Al4P3As in R3m by GFN1-xTB (tight binding) => bulk modulus B0 69 GPa
BaFe4O7 in P6_3/m by DFT-HSE06 (remark: not the ground state) => theoretical energy gap 2.47 eV
BaMgZn2 in R3m by DFT-PBEsol => elastic-constant Debye temperature TD 208.6 K
PdAg in Fd-3m by DFT-r2SCAN => DOS within ~0.2 eV of EF 0.515 states/eV per atom